Calculated properties

[DFT-PBEsol] Ba2Au3CuAs4 (space group No. 21), Ge_{As} (site 3 of 3), on 1 of 12 sublattice sites: substitution energy E_sub = 0.2 eV